A Mo atom (in F4HMoO; bonded to 4 F and O, and to 2 O of the surface) of the adsorbed product of the step O-MoF5* + H2O → O-MoF4(OH)* + HF (earlier: MoF6 binds at O-H and loses F as HF) on hydroxylated m-HfO$_2$($\bar{1}$11) with terminal and bridging OH coverages of 2.3 and 2.3 nm⁻² (coverage = 0.76/nm2) was studied in r2SCAN+rVV10 (remark: the product may have lower forms), where its min. Mo-F bond distance equals 1.85 Å, its maximum bond distance r$_{max}$(Mo–F) equals 2.17 Å, its d(Mo–O) equals 2.01 Å, its shortest adsorbate–surface Mo–O distance equals 1.72 Å, its maximum Mo–O bond distance to the substrate equals 2.03 Å and its height above the topmost non-hydrogen atom of the adsorbate-free surface equals 0.8 Å. A Mo atom (in F5Mo; bonded to 5 F, and to C of the surface) of reacted MoF6 (split into CH3F5Mo (with CH3 from the slab, with no bond to the surface) and F (on Si)) on amorphous SiO2 with 2.1 OSiMe3 and 2.1 OH per nm² (coverage = 0.69/nm2) was studied in r2SCAN+rVV10 (remark: one small patch, and a learned potential made the glass; the surface is metastable, as it has a lower form; other products may be lower), where its min. Mo-F bond distance equals 1.84 Å, its maximum bond distance r$_{max}$(Mo–F) equals 1.87 Å, its interatomic distance of the Mo-C bond (adsorbate to substrate) equals 2.13 Å and its height above the topmost non-hydrogen atom of the adsorbate-free surface equals -0.2 Å. A Mo atom (bonded to 6 F, and to N of the surface) of intact adsorbed MoF6 on bare, unpassivated (100) TiN (coverage = 0.86/nm2) was studied in r2SCAN+rVV10, where its min. Mo-F bond distance equals 1.90 Å, its maximum bond distance r$_{max}$(Mo–F) equals 2.11 Å, its interatomic distance of the Mo-N bond (adsorbate to substrate) equals 2.11 Å and its height above the topmost non-hydrogen atom of the adsorbate-free surface equals 2.1 Å. A Mo atom (in F4Mo; bonded to 4 F, and to 3 O of the surface) of reacted MoF6 (split into F4Mo (on Al and O) and 2 × F (on Al)) on bare α-Al2O3(0001) (coverage 0.73 per nm²) was studied in r2SCAN+rVV10 (remark: other products may be lower), where its min. Mo-F bond distance equals 1.82 Å, its maximum bond distance r$_{max}$(Mo–F) equals 2.18 Å, its shortest adsorbate–surface Mo–O distance equals 1.83 Å, its maximum Mo–O bond distance to the substrate equals 2.14 Å and its height above the topmost non-hydrogen atom of the adsorbate-free surface equals 1.5 Å.